r2SCAN+U predicts that ZnMnO(PO₄) [C2/c] (at a temperature of 300 K) has a median free path (heat carriers) of 2.0 nm, a median speed (heat carriers) of 2.4 km/s and a median lifetime (heat carriers) of 0.88 ps. r2SCAN+U+rVV10 gives gamma-FeO(OH) [Cmc21] a rms displacement along one axis at 298 K (Fe) of 0.072 Å, a rms displacement along one axis at 298 K (O) of 0.081 Å and a rms displacement along one axis at 298 K (H) of 0.138 Å. r2SCAN gives TmAl₃(BO₃)₄ [R32] a highest polar longitudinal frequency of 1467 cm-1. r2SCAN gives RbIO₃ [R3m] an electronic permittivity of 3.31, an ionic permittivity of 4.15, a refractive index of 1.82, a birefringence of 0.133, a reflectance below the gap of 0.085 and an electronic polarisability of 9.74 Å³ per formula unit.